Computed values

| Compound | Symmetry | Functional | Net magnetic moment [μB per atom] |
|---|---|---|---|
| CrNb$_2$Te$_6$ | C2/m, monoclinic | r2SCAN+rVV10 | 0.00 |
| MgVNi$_2$ | P4/mmm, tetragonal | DFT (r2SCAN) | 0.00 |
| ferrous molybdate | P2/c, monoclinic | r2SCAN+U | 0.00 |
| Rb$_2$CuCl$_3$F | Amm2, orthorhombic | r2SCAN+U+rVV10 | 0.00 |
| V$_4$Ga$_2$C | Fd-3m, cubic | DFT (r2SCAN) | 0.00 |
| CuFeIrO$_6$ | C2/c, monoclinic | r2SCAN+U | 0.00 |
| V$_{12}$Al$_3$Sn | Pmmm, orthorhombic | DFT (r2SCAN) | 0.00 |
| Ca$_2$LaNi$_8$Pt | R-3m, rhombohedral | DFT (r2SCAN) | 0.20 |